Within rev-vdW-DF2, an ordered monolayer of the thiol C8H18S (R-SH → RS* + ½ H2, R = octyl) on bare (111)-oriented nickel surface (Γ = 3.85 molecules nm⁻², 1/cell) (remark: this kind of calculation missed its lab check) is found to have a film thickness from the topmost atom of the uncoated substrate to the topmost atom of the monolayer, ignoring hydrogen of 8.3 Å.
Si3H8* → SiH3SiH2SiH2* + H* over Si-terminated CoSi2(111) in the presence of 6.3 CH2CHCH2 per nm² (periodic surface cell of 1.12 square nanometres) was studied in rev-vdW-DF2 (remark: this method missed its lab check on clean surfaces' barriers; the surface itself rearranges; the barrier may be too high, as the path starts above the reactants' lowest state; the layer rearranges into a higher form than its reference, and a lower one may exist; the search may have missed a lower arrangement of the layer; a lower path may have been missed; only an estimate, as no saddle converged), where its Ea from the adsorbed reactant equals 1.49 eV.
Interstitial H (charge -1; with two electrons trapped on metals) in amorphous InGaZnO4 (cooled at 3 K/ps) was studied in r2SCAN meta-GGA (remark: not checked against measurements; a learned potential made the glass; with the core hole its sign may differ; some sites may ionize in a larger cell; some sites aren't minima in HSE06; most sites include a lasting rearrangement of the glass; most sites are probably less stable than at charge +1), where its 1σ scatter of initial-state O 1s core-level binding-energy shifts over 33 sites, each averaged over the O (excluding hydroxyl O) within 4 Å of the defect, with respect to the same atoms in the defect-free structure equals 0.13 eV.
A Zn atom (bonded to 4 O; 2.98 Å from the defect) at an O vacancy (charge +2; the missing O was bonded to 2 Ga and 1 Zn; nearest metals Ga at 2.1 Å, Zn at 2.6 Å, Zn at 3.0 Å, Ga at 3.3 Å and Zn at 3.4 Å) in a-GaZnO (Ga:Zn = 1:5) was studied in LAK on r²SCAN geometries (remark: such values missed their lab check; a learned potential made the glass; the sign means little, as η is near 1), where its ⁶⁷Zn NMR quadrupolar coupling parameter C_Q equals 8.2 MHz.
Within r2SCAN meta-GGA, Li on Zn's site in MgZn3Se4 [P-43m] (an ordered alloy) is found to have a Li–Se nearest-neighbour bond length for charge 0 of 2.44 Å and an off-center distance of the Li dopant, charge state 0 of 0.17 Å.
The reaction O-InMe2* + tBuOH → O-InMe(OtBu)* + CH4 (co-reactant's ligand exchange; following O-H* + InMe3 → O-InMe2* + CH4; the grafted In is bonded to one O and one OH of the surface) on α-cristobalite SiO2(101) with a single-silanol density of 4.9 nm⁻² (computational cell spanning 1.63 nm^2) was studied in HSE06-D3(BJ)//r²SCAN+rVV10, where its lowest unoccupied energy level of the product slab with respect to vacuum, without any gaseous by-product equals -1.18 eV.
Within DD-r²SCAN, the complex formed by substitutional Sc on the Al site and interstitial H in wurtzite AlN [P63mc, No. 186] (net spin moment: 1 μB for charge 0, 0 μB for charge -1) (remark: one charge is never the lowest (negative U)) is found to have a (-1/0) level relative to the valence band maximum of 2.54 eV and a (-1/0) level's depth below the conduction band minimum of 4.11 eV.
Within HISS, a vacancy of Sc in cubic Sc2O3 [Ia-3] (on the Sc site with 6 O neighbours at a mean 2.12 Å, net spin 0 μB at charge +1 and 1 μB at charge 0) (remark: the spin is unsure; may be a broken-symmetry spin state; such values missed their lab check) is found to have a full width at half maximum of the emission band at 0 K for electron capture at charge +1 of 0.65 eV.
Within RPBE//rev-vdW-DF2, N2H4(ads) on Ir(211) precovered with cyclopentadienyl (Cp) groups at 1.6 per nm² (slab area 1.82 × 10⁻¹⁴ cm² per cell) (remark: the same calculation in rev-vdW-DF2 missed its lab check on clean surfaces; the clean surface's cell may differ in width) is found to have a change in adsorbate binding energy from the clean surface (positive = weakened, negative = strengthened) of 0.50 eV.
Within HSE06 hybrid DFT, S-site Ti in free-standing 1T-HfS2 single layer (remark: the same atoms are lower as another defect; such sites, shapes and spins missed their lab check) is found to have an atomic charge of Ti by Bader partitioning, total charge +1 of 0.72 e, a d(Ti–S) to the nearest neighbour at q = 0 of 2.46 Å, a vertical height of Ti above the outermost atomic layer of the monolayer, charge state 0 of 0.61 Å, an atomic charge of Ti by Bader partitioning, total charge 0 of 0.70 e, a d(Ti–S) to the nearest neighbour at q = -1 of 2.45 Å and a vertical height of Ti above the outermost atomic layer of the monolayer, charge state -1 of 0.63 Å.
The etch step (*N)SiF3 + HF(g) + HF(g) → *NH + HF(g) + SiF4(g) (HF breaking the last Si-N back bond, with a second HF as the proton's relay; once the site has reacted with 2 HF) on β-Si3N4(0001) with F and NH coverages of 6.0 and 6.0 nm⁻² (lateral cell size: 1.50 nm²) was studied in transition-state theory on HSE06-D3(BJ)//r²SCAN+rVV10 with a CCSD(T) cluster correction (remark: r2SCAN+rVV10 missed its lab check on barriers), where its log10(k/s⁻¹) for barrier crossing from the adsorbed state at 25 °C equals -13.6, its log10(k/s⁻¹) for barrier crossing from the adsorbed state at 250 °C equals -3.2 and its log10(k/s⁻¹) for barrier crossing from the adsorbed state at 600 °C equals 2.2.
Within r²SCAN+rVV10//rev-vdW-DF2, the reaction Al(C2H5)* → Al* + C2H5* on Al/Cu-terminated η2-CuAl(001) (axes b < c < a) (remark: the same calculation in rev-vdW-DF2 missed its lab check) is found to have an Ea from the adsorbed reactant of 0.36 eV.
interstitial N at the coincidence interface of B20 CoSi(001) with O-terminated α-quartz SiO2(0001) (one solute atom per 1.54 nm², with SiO2 strained 2.9% and 1.8% to fit a 8:7 surface-cell match at 0° rotation) was studied in RPBE (remark: the same calculation in r2SCAN missed its lab check; an idealized interface, with no sites tried inside the SiO2; the partner has distorted; the host has moments that may be an artifact; the interface was relaxed in a higher electronic state; the fracture surfaces are metastable; the conductor would break within itself first; the bare oxygen-rich face may have a lower form), where its Rice-Wang strengthening energy per solute atom (positive = strengthening, negative = embrittling), solute remaining on the CoSi surface equals -0.54 eV.
Within DFT-LDA, an uncharged 180° domain wall in an NbOI2-type monolayer of TiOI2 (started between two chains, two walls per 4 cells) (remark: not checked against measurements; the wall may be at a saddle, and functionals differ widely) is found to have a width of the domain wall from the steepest gradient between rows of 4.1 Å and a maximum polar displacement between domain walls normalized to the single-domain value of 0.98.
An O atom (of a hydroxyl; neighbours Zn at 2.01 Å (which has 4 O), Zn at 2.04 Å (4 O), Zn at 2.05 Å (4 O); H at 0.969 Å; 0.97 Å from the defect) at interstitial H (charge +1; as a hydroxyl; nearest metals Zn at 2.4 Å, Zn at 2.5 Å, Zn at 2.6 Å, Zn at 3.2 Å and Zn at 3.2 Å) in amorphous Ga-Zn oxide (Ga:Zn = 1:2) was studied in r2SCAN meta-GGA (remark: such values missed their lab check; a learned potential made the glass), where its C_Q(¹⁷O) equals -6.25 MHz and its quadrupole asymmetry parameter η equals 0.48.
Within HSE06 on r²SCAN geometries, Mn on In's site at the In core of the perfect 60° dislocation in InP [F-43m] (Burgers vector 1/2⟨110⟩, line along ⟨110⟩, glide plane (111), core structure: glide set, with a 5/7 ring and a single period, one defect per 16.7 Å of line) (remark: the same calculation in r2SCAN missed its lab check in Si; includes the potential of a charged line, which depends on the cell) is found to have a binding energy to the dislocation in charge state -1 (positive = attractive) of 0.34 eV.
the (211) twin boundary in θ-CuAl2 with Ag at the Al site (1.36 solute atoms/nm²) was studied in r2SCAN meta-GGA (remark: may include another fault beside the boundary), where its min. Ag-Al interatomic distance, d_min equals 2.58 Å, its min. Ag-Cu interatomic distance, d_min equals 2.61 Å, its Bader charge on the silver solute equals -1.06 e and its change in grain boundary normal expansion with respect to the clean boundary equals 0.03 Å.
Within rev-vdW-DF2, the band of the bend of SiH bonded to three Si (4 modes per cell) at the reacting site after the step SnH4(g) → SnH3* + H* (at two bonded surface atoms (bare Si and bare Si)) on otherwise hydrogen-covered silicon (110) face (slab model with a cell area of 1.3 nm²) (remark: the product may have lower forms) is found to have a harmonic vibrational frequency (intensity-weighted average) of 608 cm^-1.
An O atom (bonded to 2 In and 2 Ga at 1.88 to 2.25 Å) in amorphous In-Ga-Zn oxide (In:Ga:Zn = 2:1:2) (defect-free, quenched sample 7) was studied in LAK on r²SCAN geometries (remark: such values missed their lab check; a learned potential made the glass), where its C_Q(¹⁷O) equals -1.93 MHz.
An O atom (bonded to 1 In and 2 Ga; 3.11 Å from the defect) at an O vacancy holding two H (charge 0; as two H on metals; the missing O was bonded to 3 Ga; nearest metals Ga at 1.6 Å, Ga at 2.1 Å, Ga at 2.4 Å, In at 3.3 Å and Ga at 3.4 Å) in a-InGaO (In:Ga = 1:1) was studied in r2SCAN meta-GGA (remark: not checked against measurements; a learned potential made the glass; includes a lasting rearrangement of the glass; with the core hole its sign may differ), where its initial-state O 1s core-level shift (CLS) from the mean O binding energy in the defect-free film equals 0.15 eV and its ΔEB(O 1s, initial state) with respect to the same site in the defect-free cell equals 0.04 eV.
InN [P63mc, No. 186] (B4 structure) was studied in r2SCAN meta-GGA, where its Bader atomic charge on In, site with 4 N neighbours equals 1.54 e and its Bader atomic charge on N, site with 4 In neighbours equals -1.54 e.
An O atom (neighbours Zn at 1.87 Å (which has 4 O), Zn at 1.90 Å (4 O), Zn at 1.92 Å (4 O); 3.44 Å from the defect) at an O vacancy holding one H (charge -1; as H on metal; the missing O was bonded to 3 In; nearest metals In at 1.8 Å, In at 2.0 Å, In at 3.0 Å, In at 3.5 Å and Zn at 3.5 Å) in a-InZnO (In:Zn = 2:1) was studied in r2SCAN meta-GGA (remark: not checked against measurements; a learned potential made the glass; it may ionize in a larger cell; metals trap two of the electrons, and in HSE06 such forms are almost never as stable as charge +1; includes a lasting rearrangement of the glass; without the cell's charged background, about 0.2 eV higher per unit of positive charge; with the core hole its sign may differ), where its initial-state O 1s core-level shift (CLS) from the mean O binding energy in the defect-free film equals -0.68 eV and its ΔEB(O 1s, initial state) with respect to the same site in the defect-free cell equals -1.12 eV.
A Ga atom (neighbours O at 1.82, 1.86, 1.90 and 1.94 Å; nearest metal Ga at 3.13 Å; 3.87 Å from the defect) at an O vacancy holding one H (charge 0; as H on metal; the missing O was bonded to 2 Ga and 2 Zn; nearest metals Ga at 1.8 Å, Ga at 2.0 Å, Zn at 2.1 Å, Zn at 2.7 Å and Zn at 2.8 Å) in a-GaZnO (Ga:Zn = 2:1) was studied in LAK on r²SCAN geometries (remark: not checked against measurements; a learned potential made the glass; the isotropic part lacks core polarization; this form is never the stable one in HSE06), where its ⁶⁹Ga Fermi-contact hyperfine constant equals 205 MHz, its ⁶⁹Ga hyperfine tensor principal component with the smallest absolute value equals 201 MHz, its ⁶⁹Ga hyperfine tensor eigenvalue of second-largest magnitude equals 201 MHz and its principal ⁶⁹Ga hyperfine coupling constant of largest magnitude equals 214 MHz.
An In atom (bonded to 5 O; 2.81 Å from the defect) at interstitial H (charge +1; as a hydroxyl; nearest metals Ga at 2.4 Å, Ga at 2.4 Å, Zn at 2.6 Å, Zn at 2.7 Å and In at 2.8 Å) in amorphous oxide with a metal composition of In:Ga:Zn = 1:2:1 was studied in r2SCAN meta-GGA (remark: not checked against measurements; a learned potential made the glass; without the cell's charged background, about 0.2 eV higher per unit of positive charge; with the core hole its sign may differ), where its initial-state In 1s core-level shift (CLS) from the mean In binding energy in the defect-free film equals -0.23 eV and its ΔEB(In 1s, initial state) with respect to the same site in the defect-free cell equals 0.18 eV.
initially bare Au(111), after adsorbing 4.6 Cl per nm² (0.87 nm² cell) was studied in r²SCAN+rVV10 (remark: from a provisional projection), where its mean Cl–Au pair ICOHP at the fcc adsorption site (added Cl coordinated by 3 Au) equals -0.93 eV and its mean Cl–Au bond index ICOBI at the fcc adsorption site (added Cl coordinated by 3 Au) equals 0.16.
Substitutional Re on the Al site in Al7ScN8 [Cm, No. 8] (alloy with ordered site occupancy, 2a crystallographic site with 4 adjacent nitrogen atoms, 1.91 Å away on average, μi set to the energy per atom of each pure element) was studied in r²SCAN with HSE06 band edges (remark: not checked against measurements), where its energy of defect formation with the Fermi level at the gap centre equals 5.87 eV and its q minimizing the formation energy E_f(q) at EF = Eg/2 above the VBM equals 1 e.
An N atom (bonded to 2 C and Zr, and to Ta of the surface; N-C 1.47 to 1.48 Å, N-Zr 2.33 Å, N-surface Ta 2.33 Å; one of 2 alike) of intact adsorbed Zr(NEtMe)4 on clean, distorted cubic TaN(100) surface (θ = 0.65 nm⁻²) was studied in RPBE ΔSCF on r²SCAN+rVV10 geometries (remark: its lab check passed, but had no case like this; the thin slab distorts; the surface is metastable, as it has a lower form; the slab is probably too thin, so it may be 0.4 eV off; the hole is probably overscreened in this small cell), where its N 1s core-level binding energy relative to EF (calibrated against one experimental peak) equals 399.02 eV and its N 1s binding energy shift relative to the substrate peak equals 0.57 eV.
the oxidative addition IrH(PF3)3(g) + HI(g) → IrH2I(PF3)3(g) was studied in PBE0-D3(BJ)//ωB97X-D3(BJ) (remark: the same calculation in ωB97M-V missed its lab check on transition metals' reaction enthalpies), where its heat of reaction ΔH at 298 K equals -167.8 kJ mol⁻¹.
Within harmonic transition-state theory on rev-vdW-DF2, SiH4* → SiH3* + H* on acac-precovered Mo(110) (1.7 acac/nm²) (1.75 nm² cell, acac: acetylacetonate) (remark: this method missed its lab check on clean surfaces' barriers; the layer rearranges into a higher form than its reference, and a lower one may exist; an adsorbed state may be short-lived; it may split as it lands; the search may have missed a lower arrangement of the layer; no saddle, as the path falls straight to the products) is found to have a base-10 logarithm of the forward reaction rate constant in s⁻¹ at 200 °C of 13.0, a base-10 logarithm of the forward reaction rate constant in s⁻¹ at 300 °C of 13.0 and a base-10 logarithm of the forward reaction rate constant in s⁻¹ at 400 °C of 13.0.
Within r2SCAN meta-GGA, an O atom (bonded to 3 In; 3.29 Å from the defect) at two interstitial H from a split H2 (charge 0; as one H on metal and a hydroxyl; the metals nearest to either H are In at 1.8 Å, Zn at 2.3 Å, In at 2.6 Å, In at 2.8 Å and In at 3.2 Å) in amorphous In-Zn oxide (In:Zn = 5:1) (remark: such values missed their lab check; a learned potential made the glass; the sign means little, as η is near 1) is found to have a C_Q(¹⁷O) of -5.25 MHz and a quadrupole asymmetry parameter η of 0.98.
Within LC-ωPBE-D3(BJ)/SMD//B3LYP-D4 with no outer waters, the aqueous conversion of [Hg(NH2OH)2(H2O)3]²⁺ (distorted square pyramidal, singlet, ligand bound by 2 amine N, protonated at O on N ×2) to [Hg(NH2OH)2(H2O)2]²⁺ (seesaw, singlet, ligand bound by 2 amine N, protonated at O on N ×2) (balanced by liquid water; ligand, in any protonation state: hydroxylamine) (remark: not checked against measurements) is found to have a standard free energy change ΔG° at 25 °C of 3.0 kJ mol⁻¹.
Within r²SCAN on HSE06 geometries, the complex formed by substitutional Ti on the Mg site and a Mg vacancy in B1 MgO (charge +2, spin 1, about C2v symmetry, nucleus: O with 6 Mg at 2.07 to 2.13 Å, 2.96 Å from the atom with the most spin, mean of 2 alike) (remark: HSE06, which gave the structure, may spread the hole too far) is found to have a ¹⁷O CQ of -0.56 MHz and a spin-up minus spin-down electron count in the atom's Voronoi cell of 0.029 electrons.